DFT results

am-Al$_{2}$O$_{3}$ with a surface OH concentration of 7.2 per nm², surface O atom (bonded to 3 Al; accepting an H bond from O; 2.9 Å below the adsorbate-free surface's top heavy atom) beside intact adsorbed WF6, surface coverage 0.90 nm⁻²; r2SCAN ΔSCF on r2SCAN+rVV10 geometries (remark: its lab check passed, but had no case like this; one small patch, and a learned potential made the glass; the surface is metastable, as it has a lower form; a bond of the surface opens); O 1s core-level binding energy (CLBE, from the surface's pre-adsorption vacuum level, aligned to one measured peak): 536.00 eV; ΔE$_{B}$(O 1s) relative to the substrate line: -0.03 eV; O 1s BE shift from the substrate line (initial-state part only): -0.15 eV; core-hole screening contribution to the O 1s BE shift relative to the substrate signal: 0.12 eV
monoclinic HfO$_{2}$($\bar{1}$11) hydroxylated to 2.3 bridged and 2.3 terminal OH groups/nm², O atom (in C8H8O2Ru; bonded to C, and to Hf of the surface) of the adsorbed product of the step Ru(chd)(CO)3 → Ru(chd)(CO)2* + CO (chd = 1,3-cyclohexadiene), surface coverage 0.76 nm⁻²; PBEsol ΔSCF on r2SCAN+rVV10 geometries (remark: its lab check passed, but had no case like this; the product may have lower forms); O 1s core-level binding energy (CLBE, from the surface's pre-adsorption vacuum level, aligned to one measured peak): 538.00 eV; ΔE$_{B}$(O 1s) relative to the substrate line: 2.65 eV
(101)-oriented α-cristobalite SiO$_{2}$ with a single-silanol surface concentration of 4.9 × 10¹⁴ cm⁻², O atom (in a molecule with no bond to the surface; bonded to H and C; donating an H bond to O) of intact adsorbed tBuCOOH, surface coverage 0.61 nm⁻²; HSE06 ΔSCF on r2SCAN+rVV10 geometries (remark: its lab check passed, but had no case like this); O 1s core-level binding energy (CLBE, from the surface's pre-adsorption vacuum level, aligned to one measured peak): 539.38 eV; ΔE$_{B}$(O 1s) relative to the substrate line: 1.43 eV
(110) surface of molybdenum with a 2×1 superstructure of oxygen in threefold hollows at half-monolayer coverage, O atom (in C2F3O2; bonded to C, and to 3 Mo of the surface) of reacted CF3COOH (split into C2F3O2 (on Mo) and H (on Mo)), surface coverage 0.89 nm⁻²; r2SCAN ΔSCF on r2SCAN+rVV10 geometries (remark: its lab check passed, but had no case like this; other products may be lower); O 1s core-level binding energy relative to E$_{F}$ (calibrated against one experimental peak): 532.34 eV
am-InGaZnO$_{4}$ with a surface OH concentration of 6.9 per nm², surface O atom (bonded to Zn, and to W of the adsorbate; 0.3 Å below the adsorbate-free surface's top heavy atom) beside intact adsorbed WF6, surface coverage 0.86 nm⁻²; PBEsol ΔSCF on r2SCAN+rVV10 geometries (remark: its lab check passed, but had no case like this; one small patch, and a learned potential made the glass; the surface is metastable, as it has a lower form; a bond of the surface opens); O 1s core-level binding energy (CLBE, from the surface's pre-adsorption vacuum level, aligned to one measured peak): 536.26 eV; ΔE$_{B}$(O 1s) relative to the substrate line: 1.61 eV
hexagonal La$_{2}$O$_{3}$(0001) hydroxylated to 10.0 OH groups/nm², surface O atom (bonded to H and 2 La, and to Hf of the adsorbate; level with the adsorbate-free surface's top heavy atom) beside the adsorbed product of the step O-H* + O-Hf(NEtMe)3* → (O)2Hf(NEtMe)2* + HNEtMe (earlier: Hf(NEtMe)4 binds at O-H and loses NEtMe as HNEtMe), surface coverage 0.83 nm⁻²; HSE06 ΔSCF on r2SCAN+rVV10 geometries (remark: its lab check passed, but had no case like this; one of several forms of this termination; the surface is metastable, as it has a lower form; the product may have lower forms; a little less sure, as it converged slowly); O 1s core-level binding energy (CLBE, from the surface's pre-adsorption vacuum level, aligned to one measured peak): 534.88 eV
Si(100)-p(2×2) (clean, buckled dimers), O atom (bonded to H and C, and to Si of the surface) of intact adsorbed iPrOH, surface coverage 0.85 nm⁻²; r2SCAN ΔSCF on r2SCAN+rVV10 geometries; O 1s core-level binding energy (CLBE, from the surface's pre-adsorption vacuum level, aligned to one measured peak): 539.74 eV
TiN(001)/m-HfO$_{2}$(010)/TiN(001) (+3.7 O/nm²), added O atom (bonded to 2 Ti at 1.94 to 2.03 Å and 1 Hf at 1.99 Å; 1.7 Å into the monoclinic HfO2(010) from the electrode's outer plane) at interstitial O (1.7 Å into the monoclinic HfO2(010) from the electrode's outer plane) in a stack; r2SCAN ΔSCF (remark: atoms' shifts narrowly missed their lab check; one small model of the interface; includes a wider rearrangement of the stack; the oxide's binding energies are probably too high); O 1s core-level binding energy referenced to E$_{F}$ and calibrated against one experimental peak: 530.01 eV
AlN(10$\bar{1}$0) surface with every topmost Al capped by one NH$_{2}$ and every topmost N by one H, O atom (in C4H10AlO; bonded to C and Al; accepting 2 H bonds from N) of the adsorbed product of the step N-H* + AlMe2(OiPr) → N-AlMe(OiPr)* + CH4, surface coverage 1.08 nm⁻²; r2SCAN ΔSCF on r2SCAN+rVV10 geometries (remark: its lab check passed, but had no case like this; the product may have lower forms); O 1s core-level binding energy (CLBE, from the surface's pre-adsorption vacuum level, aligned to one measured peak): 535.32 eV